{"formula": "IrPdSi2(010) surface", "sg": "P21/m", "case": "5.3 Å film", "xc": "HSE06 hybrid DFT", "remark": "doubtful: it includes the strain energy of another functional's geometry", "specific surface energy [J m-2]": 1.94}
{"formula": "Ti2TaMn3(110) surface", "sg": "P4/mmm", "case": "6.3 Å film", "xc": "DFT (PBEsol)", "specific surface energy [J m-2]": 2.89}
{"formula": "PdZn5(010) surface", "sg": "Amm2", "case": "4.2 Å film", "xc": "MACE-MPA-0 (machine-learned potential)", "specific surface energy [J m-2]": 0.99}
{"formula": "V", "sg": "Pm-3n", "case": "(001) surface, 4.1 Å film", "xc": "DFT-LDA", "remark": "doubtful: it includes the strain energy of another functional's geometry", "specific surface energy [J m-2]": 3.03, "experiment": "V (bcc, Im-3m): mean surface energy = 2.5 J/m²"}
{"formula": "V2MoO6(001) surface", "sg": "P42/mnm", "case": "4.1 Å film", "xc": "DFT (PBEsol)", "specific surface energy [J m-2]": 1.48}
{"formula": "PtBiSb(001) surface", "sg": "P213", "case": "6.6 Å film", "xc": "SevenNet-0 (machine-learned potential)", "specific surface energy [J m-2]": 0.44}
{"formula": "TiV2C2(11-20) surface", "sg": "R-3m", "case": "5.9 Å film", "xc": "DFT (PBEsol)", "specific surface energy [J m-2]": 3.55}
{"formula": "TiMnSb", "sg": "P63/mmc", "case": "(11-20) surface, 9.0 Å film", "xc": "PET-OMat-S (machine-learned potential)", "specific surface energy [J m-2]": 0.84}
{"formula": "K2TiBr4I2(001) surface", "sg": "C2/m", "case": "18.7 Å film", "xc": "HSE12", "remark": "doubtful: it includes the strain energy of another functional's geometry", "specific surface energy [J m-2]": 0.05}
{"formula": "BaAgSbSe3(110) surface", "sg": "P21/m", "case": "11.3 Å film", "xc": "optPBE-vdW", "remark": "doubtful: it includes the strain energy of another functional's geometry", "specific surface energy [J m-2]": 0.49}
{"formula": "ordered Ga0.75Al0.25P0.25Sb0.75(11-20) surface", "sg": "P3m1", "case": "10.5 Å film", "xc": "HSE06 hybrid DFT", "specific surface energy [J m-2]": 0.43}
{"formula": "TiTaNbIr(110) surface", "sg": "F-43m", "case": "11.2 Å film", "xc": "BLYP", "remark": "doubtful: it includes the strain energy of another functional's geometry", "specific surface energy [J m-2]": 1.72}